{"compound": "clean Ag(100) surface after uptake of 9.0 Br atoms/nm²", "system": "1.33 nm^2 surface supercell", "method": "r2SCAN+rVV10", "remark": "a rebuilt layer, which a real surface needn't reach; from a provisional projection", "average ICOHP of the intact Ag–Ag back bonds before surface modification, for a lifted surface Ag that binds 4 added Br [eV]": -0.77, "ICOHP averaged over the remaining back bonds to Ag after the modification step, for a lifted surface Ag bonded to 4 of the added Br atoms [eV]": -0.43}